W3Co in Pm-3n, on the lattice of V3Co; HSE06; density of states within about 0.2 eV of the Fermi level 0.479 states/eV per atom; spin polarisation near the Fermi level -27.50 %; largest spin moment on one atom 1.760 μB
Pt4S3Te in Pm, No. 6; OFR2 (remark: doubtful: it includes the strain energy of another functional's geometry); formation energy -0.19 eV/atom